Within r²SCAN+rVV10, CoAl(110) in contact with N-terminated Ta$_{2}$N(11−21) is found to have a work of separation (WoS) of 3.16 J/m², a work of adhesion W$_{ad}$ (at most 2γ_metal) of 3.16 J/m², a θ$_{c}$ of 79.5 ° and an interface distance d$_{int}$ of 1.37 Å. Within r²SCAN+rVV10, I-42d AgGaSe2(110) on P63/mmc CuAlO2(10-10) is found to have a work of interfacial separation of 0.496 J/m², a minimum distance across the interface d$_{min}$ of 1.88 Å and a potential step due to the interface dipole of 0.302 eV. Within r²SCAN+rVV10, Pd(001) on HfO2(110) (polar orthorhombic hafnia structure) (remark: this method failed a lab check: a work of adhesion's change between two substrates) is found to have a work of separation (WoS) of 1.65 J/m², a work of adhesion W$_{ad}$ (at most 2γ_metal) of 1.65 J/m² and a θ$_{c}$ of 102 °. P-3m1 BaMg2Bi2(0001) on P63/mmc MoSe2(0001), fit 2 was studied in r²SCAN+rVV10, where its work of interfacial separation equals 0.402 J/m², its minimum distance across the interface d$_{min}$ equals 2.90 Å and its potential step due to the interface dipole equals -0.0850 eV.